{"formula": "TiTa5W5B2", "sg": "No. 38", "case": "(110)-oriented surface", "xc": "r²SCAN", "surface energy [J/m2]": 3.11}
{"formula": "(BF3)(SOClF)(CF4)2", "sg": "No. 1", "case": "(211)-oriented surface", "xc": "r²SCAN+D4", "surface energy [J/m2]": 0.06}
{"formula": "Ni4Be3Si2", "sg": "No. 166", "case": "(11-20)-oriented surface, spin-restricted", "xc": "GGA-PBEsol", "surface energy [J/m2]": 2.10}
{"formula": "Ni4BeSi", "sg": "C2/m", "case": "(100) surface, no spin", "xc": "r²SCAN", "surface energy [J/m2]": 2.26}
{"formula": "Cs3AsTe3", "sg": "R3m", "case": "(10-11) surface", "xc": "r²SCAN+rVV10", "remark": "may be polar", "surface energy [J/m2]": 0.35}
{"formula": "Ca2Mg2Cu6Zn9", "sg": "No. 166", "case": "(12-32)-oriented surface", "xc": "r²SCAN", "surface energy [J/m2]": 1.15}
{"formula": "YCoC2", "sg": "No. 38", "case": "(102)-oriented surface, spin-restricted", "xc": "r²SCAN", "surface energy [J/m2]": 1.75}
{"formula": "PbSn2GeTe4", "sg": "Cm", "case": "(101) surface", "xc": "r²SCAN+rVV10", "surface energy [J/m2]": 0.37}
{"formula": "GaP (gallium monophosphide)", "sg": "No. 136", "case": "(301)-oriented surface", "experimental value": "GaP (zinc-blende, F-43m): surface energy = 1.9 J/m² ((110) face)", "xc": "r²SCAN", "surface energy [J/m2]": 0.73}
{"formula": "LiBeSb", "sg": "No. 160", "case": "(11-23)-oriented surface", "xc": "r²SCAN+rVV10", "surface energy [J/m2]": 0.95}
{"formula": "alpha-Ba2ZrF8", "case": "(111)-oriented surface", "xc": "r²SCAN+rVV10", "surface energy [J/m2]": 0.64}
{"formula": "Ca2LaNdO4", "sg": "No. 74", "case": "(110)-oriented surface", "xc": "r²SCAN", "surface energy [J/m2]": 0.82}
{"formula": "ZnSnS2", "sg": "P63mc", "case": "(10-11) surface", "xc": "r²SCAN", "surface energy [J/m2]": 0.30}
{"formula": "Sr8As5Br", "sg": "No. 82", "case": "(110)-oriented surface", "xc": "r²SCAN+rVV10", "surface energy [J/m2]": 0.74}
{"formula": "BaCu2GeO4", "sg": "I41/acd", "case": "(102) surface", "xc": "r²SCAN+U", "surface energy [J/m2]": 0.40}
{"formula": "SrMg2Sb2", "sg": "No. 164", "case": "(0001)-oriented surface", "xc": "r²SCAN", "surface energy [J/m2]": 0.56}
{"formula": "Cs2Rb3KTa2O8", "sg": "No. 146", "case": "(11-20)-oriented surface", "xc": "r²SCAN", "surface energy [J/m2]": 0.24}
{"formula": "Y2InBi3", "sg": "P-3m1", "case": "(0001) surface", "xc": "r²SCAN", "surface energy [J/m2]": 0.19}
{"formula": "hexagonal ErGaO3", "case": "(10-10)-oriented surface", "xc": "r²SCAN", "surface energy [J/m2]": 1.21}
{"formula": "Ca2ScTaO6", "sg": "P21/m", "case": "(010) surface", "xc": "r²SCAN", "surface energy [J/m2]": 1.31}
{"formula": "Mg6Be24Se25S5", "sg": "No. 6", "case": "(012)-oriented surface", "xc": "r²SCAN+rVV10", "remark": "perhaps lowered by a distortion", "surface energy [J/m2]": 0.80}
{"formula": "Bi6TeO12", "sg": "No. 148", "case": "(10-10)-oriented surface", "xc": "r²SCAN", "surface energy [J/m2]": 0.31}
{"formula": "InAs2Se6", "sg": "No. 15", "case": "(10-1)-oriented surface", "xc": "r²SCAN+rVV10", "surface energy [J/m2]": 0.18}
{"formula": "Si2BP", "sg": "I-42d", "case": "(101) surface", "xc": "r²SCAN", "remark": "may be polar", "surface energy [J/m2]": 1.73}
{"formula": "CsBiO3", "sg": "No. 194", "case": "(11-20)-oriented surface", "xc": "r²SCAN+rVV10", "surface energy [J/m2]": 0.33}
{"formula": "CoBO3", "sg": "P-31c", "case": "(10-12) surface, no spin", "xc": "r²SCAN", "surface energy [J/m2]": 1.41}
{"formula": "K2GeH2", "sg": "No. 2", "case": "(1-10)-oriented surface", "xc": "r²SCAN", "surface energy [J/m2]": 0.11}
{"formula": "P2Te2S", "sg": "R-3m", "case": "(01-18) surface", "xc": "r²SCAN+rVV10", "remark": "perhaps lowered by a distortion", "surface energy [J/m2]": 0.18}
{"formula": "Nb19Ge5", "sg": "No. 10", "case": "(11-1)-oriented surface", "xc": "r²SCAN", "surface energy [J/m2]": 2.30}
{"formula": "BaAl2Ge2", "sg": "No. 139", "case": "(001)-oriented surface, alternate slab termination", "xc": "r²SCAN", "surface energy [J/m2]": 1.05}
{"formula": "MnSnN2", "sg": "Pna21", "case": "(120) surface", "xc": "r²SCAN", "surface energy [J/m2]": 1.07}
{"formula": "NdLuSc2O6", "sg": "No. 73", "case": "(111)-oriented surface", "xc": "r²SCAN", "surface energy [J/m2]": 0.92}